| Formula | Space group | System | Theory | Remark | Result |
|---|---|---|---|---|---|
| Hf(SeO3)2(10-2) | P2_1/c, #14 | O-terminated, with O and O beneath, from the bulk band edges | r²SCAN | - | IP 8.3 eV |
| lithium niobium oxide (LiNb3O8) | Cmcm, #63 | interstitial H atom (H_i), in the growth regime where the defect forms most readily | r2SCAN with HSE06 band edges | further charges may be stable | formation energy (charge +1, Fermi level at VBM) -2.75 eV; formation energy (charge -1, Fermi level at VBM) 5.84 eV |